## Sr₂PtZrO₆ [Fm3̄m, no. 225]
DFT-r2SCAN results
remark: has imaginary modes
high-frequency relative permittivity: 5.10
RI: 2.26
birefringence δ: 0.000
normal-incidence reflectance below the band gap: 0.149
electronic polarizability: 18.2 Å³ per formula unit
max. polar LO freq.: 799 cm-1